First-principles data

Crystal & Space group & Case & Functional & Remark & Result & measured \\
\hline
GaAlAs2 & C2/m & - & SCAN & doubtful: it includes the strain energy of another functional's geometry & formation energy -0.29 eV/atom & - \\
YAlO3 & Pmc21 & - & r2SCAN+rVV10 & - & electron effective mass 0.86 m_e & - \\
monoclinic AlInPAs & Cm & - & BLYP & - & theoretical band gap 1.10 eV & - \\
La3Y3In3Mg2Al & Imm2 & - & HSEsol & - & theoretical band gap 0.00 eV & - \\
diamond (carbon) & - & uniaxial strain ∥ [110]: -1% & AIREBO (force field) & - & energy relative to the unstrained cell 2.409 meV/atom; uniaxial stress, positive in tension -13.84 GPa & - \\
orthorhombic CaInScSe3 & Cmcm & - & r2SCAN0 & - & theoretical band gap 2.58 eV & - \\
monoclinic SnAu2Ag3 & C2 & - & DFT-HSE06 & - & volume 18.4 Å³/atom & - \\
tetragonal SnInAg & P42/mmc & - & DFT-r2SCAN & - & resistivity at 300 K 14.2 μΩ cm & - \\
orthorhombic AlCuNi & Amm2 & in the unit cell of NiCuGa & SevenNet-l3i5 (machine-learned potential) & without LO-TO splitting & highest zone-center phonon 389 cm-1 & - \\
tetragonal Mo3TiNb4 & P4/mmm & - & DFT-HSE06 & - & density of states within about 0.2 eV of the Fermi level 0.847 states/eV per atom & - \\
trigonal CuPdV2S4 & P-3m1 & - & PET-MAD-S 1.6 (machine-learned potential) & without LO-TO splitting & highest zone-center phonon 496 cm-1 & - \\
monoclinic Cu2LuYTe4 & P2/m & - & DFT-HSE06 & - & theoretical smallest direct gap 1.339 eV; hole mass (harmonic mean over directions) 0.330 m_e & - \\
GeSe2 & C2221 & on the lattice of SiSe2 & DFT-HSE06 & - & theoretical smallest direct gap 2.254 eV & unstrained GeSe2 (P21/c): band gap 2.5 eV (crystalline) \\
rhombohedral Ti3S3Se2Te & R3 & - & rVV10 & - & volume 22.2 Å³/atom & - \\
monoclinic SnCdSTe & Cm & - & BEEF-vdW & - & volume 33.5 Å³/atom & - \\
tetragonal Cd4SSe2Te & P-4m2 & - & DFT-r2SCAN & - & lowest optical phonon at the zone centre (negative if imaginary) 32.46 cm⁻¹ & - \\
Hf4InC2Se & P-6m2 & - & DFT-r2SCAN & - & theoretical band gap 0.00 eV & - \\
Ba2ZnO2BrCl & Cm & - & DFT-HSE06 & - & mean distance from Cl to its 12 nearest neighbours 3.519 Å; mean distance from Br to its 12 nearest neighbours 3.534 Å & - \\
trigonal MoW3NbC5 & P3m1 & - & DFT-r2SCAN & - & lattice constant a 2.935 Å; lattice constant c 14.22 Å; density 12.53 g/cm³; mean distance to the nearest neighbour 2.194 Å & - \\
tetragonal ZrTaN & P4/nmm & in the unit cell of TaMoN & DFT (LDA) & - & theoretical band gap 0.00 eV & - \\
cubic MgAgAuY & F-43m & - & revTPSS & - & volume 20.4 Å³/atom & - \\
Sr2Ca2Cd2P2BiSb & Cm & on the lattice of Sr2Ca2Mg2P2BiSb & DFT-HSE06 & - & lowest optical phonon at the zone centre (negative if imaginary) 42.97 cm⁻¹ & - \\
tetragonal ZnNaRbO2 & I4mm & - & DFT-r2SCAN & - & electron effective mass 0.55 m_e & - \\
trigonal IrCsSe2 & P-3m1 & in the unit cell of CsIrS2 & DFT-HSE06 & - & theoretical band gap 1.84 eV & - \\